## amorphous Ga-Zn oxide (Ga:Zn = 1:2), Zn atom (bonded to 5 O; to 4 O without the defect; 2.42 Å from the defect) at interstitial H (charge -1; as a hydroxyl; nearest metals Zn at 2.2 Å, Zn at 2.4 Å, Zn at 2.4 Å, Zn at 2.5 Å and Zn at 2.6 Å)
HSE06 on r²SCAN geometries results
remark: such values missed their lab check; a learned potential made the glass; metals trap two of the electrons, and in HSE06 such forms are almost never as stable as charge +1; includes a lasting rearrangement of the glass
⁶⁷Zn quadrupole coupling constant (C_Q): 16.4 MHz

## alpha-Al2O3, Ge–Mg defect pair (GeAl–MgAl), q = -1, S = 1/2, approximately C3 symmetry
DFT-HSE06 results
remark: this charge is never the stable one
net unpaired spin on all aluminum atoms combined: 0.02 electrons
net unpaired spin on all germanium atoms combined: 0.40 electrons
net unpaired spin on all magnesium atoms combined: 0.00 electrons
net unpaired spin on all oxygen atoms combined: 0.58 electrons

## unsaturated bond on a Si atom bonded to three other Si atoms, close to the interface of HfO2 on Si(001), 0.6 Å into the Si from interface 1, the upper (001) face of Si against HfO2, total charge 0, reaction: Si-F + H2O → Si-OH + HF
HISS results
remark: one path at one site in one model; the bonds that change differ from those named; an end point may not be fully relaxed; the path dips below its end; not checked against measurements
energy difference between final and initial states, E_f − E_i: 0.53 eV

## tetragonal P4mm BaTiO3 (001) grown on a SrO-terminated SrRuO3(001) bottom electrode and capped with an Ag(001) top electrode, in short circuit, 17 cation planes with TiO2 terminal layers, cubic perovskite SrRuO3 plus fcc Ag taking the film's in-plane lattice constant, abrupt single-domain, final polarization downward from spontaneous switching of the opposite starting polarity
PBEsol on r²SCAN+rVV10 geometries results
remark: the same calculation in HSE06 missed its lab check; sensitive to spin; carriers spilled into the film in r2SCAN+rVV10, so barriers and fields reflect a pinned band edge, not the interface
Schottky barrier for electrons Φ_Bn (P away from the contact): -0.05 eV
E_C − E_F at the interface that the polarisation points towards: 0.01 eV
hole injection barrier at the electrode from which the polarization points away: 1.87 eV
hole Schottky barrier height with polarization pointing toward the interface: 1.82 eV

## an extra W atom in amorphous Ni50Zr50, relaxed from the largest voids, mean over sites
DFT-r2SCAN results
remark: this method missed its lab check; a learned potential made the glass; single hops understate the barrier to diffusion
migration barrier of the lowest-energy single hop, relative to its starting site: 1.23 eV

## the gas-phase protolysis Al(CH3)2Cl + CH3CH2OH → Al(CH3CH2O)(CH3)Cl + CH4
CCSD(T)//ωB97X-D3(BJ) results
reaction enthalpy ΔH_r (298 K): -143.1 kJ/mol

## CuAu-I ordered InGaAs2 (P-4m2), Si on Ga's site next to a vacancy of As, In and Ga in alternate (001) planes (the real alloy is mostly random), charge 0, atom: In with 3 As at 2.69 to 2.76 Å and 1 In at 2.95 Å, 2.1 Å from the defect
HSE06 ΔSCF on r²SCAN geometries results
remark: such values missed their lab check, which had only other elements; one k-point can split like atoms by about 0.3 eV
In 3d core-level shift relative to the perfect crystal: -0.12 eV

## amorphous In-Zn oxide (In:Zn = 1:3), Zn atom (bonded to 4 O; 2.41 Å from the defect) at an O vacancy (charge +2; the missing O was bonded to 2 In and 2 Zn; nearest metals Zn at 2.3 Å, Zn at 2.4 Å, In at 2.5 Å, In at 2.6 Å and Zn at 2.9 Å)
DFT-r2SCAN results
remark: such values missed their lab check; a learned potential made the glass
⁶⁷Zn quadrupole coupling constant (C_Q): 36.6 MHz
quadrupolar asymmetry parameter η_Q: 0.65

## In1 P1, As-on-In substitution (AsIn), charge +1, spin 1/2, about Td symmetry, nucleus: As with 4 P at 2.45 to 2.47 Å, part of the defect, 2.45 Å from the atom with the most spin
DD-PBE0 on HSE06 geometries results
remark: the isotropic part lacks core polarization
isotropic part of the ⁷⁵As hyperfine interaction: 2933 MHz
b(⁷⁵As) (anisotropic hf term, A∥ = a + 2b): 0.00 MHz

## amorphous In-Ga oxide (In:Ga = 1:1), O atom (bonded to 2 In and 2 Ga at 1.88 to 2.45 Å), defect-free, quenched sample 7
LAK on r²SCAN geometries results
remark: such values missed their lab check; a learned potential made the glass
¹⁷O quadrupole coupling constant (C_Q): 2.83 MHz

## 4H-SiC(000-1) with a single hydrogen atom chemisorbed on each first-layer C atom, etch step (*Si)CH3 + H(g) → *Si• + CH4(g) (H• breaking the last C-Si back bond, from the C side; once the site has reacted with 2 H2), simulation cell of 0.98 nm²
r²SCAN+rVV10 results
remark: this method missed its lab check on barriers; a lower path may exist; on the hexagonally stacked one of this polytype's two terraces; semilocal DFT tends to lower or remove radicals' barriers
activation barrier relative to the adsorbed reactants: 0.24 eV
relative TS energy (separated reactants = 0): 0.16 eV
overall activation barrier including desorption (largest uphill energy difference from any state to a later one): 0.24 eV

## regular bond between Si and O near the interface of monoclinic HfO2(001) on non-crystalline SiO2, 0.6 Å into the amorphous SiO2 from interface 1, total charge 0, reaction: Si-O + NH3 → Si-NH2 + H-O
r²SCAN+rVV10 results
remark: one path at one site in one model; the bonds that change differ from those named; not checked against measurements
energy difference between final and initial states, E_f − E_i: 0.33 eV

## tetragonal SrTiO3(001) with SrO termination, initially bare, after exchange of 7.4 O/nm², each for 2 Cl, removal of one surface atom as TiCl4(g), surface area of 1.21 nm² per cell
rev-vdW-DF2//r²SCAN+rVV10 results
remark: not checked against measurements; a rebuilt layer, which a real surface needn't reach; an upper bound
energy of removal at the most favourable site found, using surface ligands where any are needed: 4.55 eV

## the reaction Ti(N(CH3)2)4* → Ti(N(CH3)2)3* + N(CH3)2* on Si-terminated C54-TiSi2(111) precovered with 13.2 H per nm², 1.82 nm² cell
r²SCAN+rVV10//rev-vdW-DF2 results
remark: the same calculation in rev-vdW-DF2 missed its lab check on clean surfaces' barriers; the layer has a lower arrangement that the search missed; the surface itself rearranges; counts from the reactant's rearranged layer; the top may be too high, as its layer is in a higher form than the reactant's; the search may have missed a lower arrangement of the layer; may include a further rebuilding of the surface
change in apparent activation energy relative to the clean surface, both measured from the gas phase: 1.30 eV

## bare molybdenum (110) substrate, band of the rock of CH3 bonded to three Mo (the higher in wavenumber of 2 such; one mode per cell) at the reacting site after the step Pt(MeCp)Me3 → Pt(MeCp)Me2* + Me*, in-plane cell area of 1.1 nm²
rev-vdW-DF2 results
remark: not checked against measurements; other bonds also changed, which the equation doesn't show; the product may have lower forms
infrared intensity per cell for polarization perpendicular to the surface: 0.5 km/mol

## SiOₓ (amorphous, x = 1.5, cell formula Si44O66), reaction Si-Si + HCl → Si-Cl + H-Si of one molecule with one Si-Si bond, for a typical Si–Si bond of 2.33 Å, with 3 O and 1 Si neighbors on the attacked atom and 1 O and 3 Si on the leaving atom, whose other bonds make angles of 104°, 108° and 114° with this bond
r²SCAN+rVV10 results
remark: not checked against measurements; the glass is a bond-switching model
energy of the pre-reaction complex relative to the gas-phase molecule and the bare glass: -0.23 eV

## Al7 B1 N8 (Cm, no. 8), Mn-on-Al substitution (MnAl), atomically ordered alloy, substitution at the 4b Wyckoff site, 4 neighbouring N atoms, average site–N distance 1.90 Å
DFT-HSE06 results
remark: this method missed its lab check on levels
zero-phonon line for electron capture in charge state 0: 2.83 eV
relaxation energy for electron capture in charge state 0: 0.88 eV
average vibrational quantum for electron capture by a centre of charge 0: 88 meV
lower limit of the Huang-Rhys parameter for electron capture at q = 0: 9.9
classical electron capture barrier ΔE_b (initial charge 0): 1.09 eV
PL peak position for radiative electron capture by the 0 charge state: 1.95 eV

## a-InGaZnO4, In atom (bonded to 5 O; 3.92 Å from the defect) at an O vacancy holding one H (charge -1; as H on metal; the missing O was bonded to 1 In and 2 Ga; nearest metals Ga at 1.7 Å, Ga at 1.8 Å, In at 2.4 Å, Zn at 2.8 Å and Zn at 3.2 Å)
LAK on r²SCAN geometries results
remark: such values missed their lab check, which had only other elements; a learned potential made the glass; metals trap two of the electrons, and in HSE06 such forms are almost never as stable as charge +1
¹¹⁵In quadrupolar coupling constant C_Q: 270 MHz

## MgZnO2(Pmc21):W_Zn 6.25%, 1.3×10²¹ cm⁻³, ordered alloy, periodic array of neutral dopants, at the undoped r2SCAN lattice, site symmetry 1, no spin-orbit coupling
HSE06 on r²SCAN geometries results
remark: not checked against measurements; another form is close in energy, and other methods may prefer it
⟨E⟩ − E_VBM of the lowest majority-spin W d conduction-band level: 5.00 eV
lowest majority-spin conduction-band W d level, bottom relative to E_VBM: 4.88 eV
top of the lowest W d level for majority spin inside the conduction band, VBM-referenced: 5.09 eV
occupancy f of the lowest W-d level in the CB (majority spin): 0.0 %
share on W of the lowest majority-spin W d level in the conduction band: 60 %

## β-Si3N4 (P63/m), Al on Si's site next to Hf on Si's site, charge 0, spin 1/2, about Cs symmetry, nucleus: Si with 4 N at 1.71 to 1.72 Å, 1.72 Å from the atom with the most spin
r²SCAN on HSE06 geometries results
site spin magnetisation (Voronoi-cell integration): 0.003 electrons

## MgF2(110), ligand transfer F* + Sn(acac)2 → acac* + SnF(acac), which hands acac to a top Mg atom (originally bonded to 5 F), surface area of 1.58 nm² per cell
ωB97M-V//r²SCAN+rVV10 results
remark: r2SCAN+rVV10 missed its lab check on barriers; a lower path may exist; crowded by its periodic images; the saddle may be that of another motion
E_act relative to an intermediate state: 0.90 eV
transition-state energy vs. reactants at infinite separation: -0.96 eV
reverse barrier height referenced to an intermediate: 0.45 eV

## N1 Ta1 (P-62m, no. 189), Be_i migration
DFT-r2SCAN results
remark: not checked against measurements
migration barrier E_m (∥ [001]): 1.06 eV
migration energy for three-dimensional diffusion: 2.28 eV

## layered hexagonal (held flat) Al0.75Sc0.25N with compensating vacancies on 2.08% of the cation sites and on 2.08% of the N sites, fully relaxed, single Al35Sc12N47 SQS
HSE06 on r²SCAN+rVV10 geometries results
remark: this method missed its lab check
calculated bandgap (counting any defect levels): 2.34 eV

## monoclinic ZrO2 (P2_1/c, no. 14), C–F defect pair (CO–FO), charge 0, spin 1/2, on the O site with 4 Zr at a mean 2.21 Å and the O site with 3 Zr at a mean 2.09 Å, about C1 symmetry, nucleus: Zr with 6 O at 2.08 to 2.26 Å and 1 C at 2.27 Å, 2.27 Å from the atom with the most spin
DFT-HSE06 results
remark: this charge is never the stable one; the isotropic part lacks core polarization
axial hyperfine parameter b of ⁹¹Zr (defined by A∥ = a + 2b): -7.75 MHz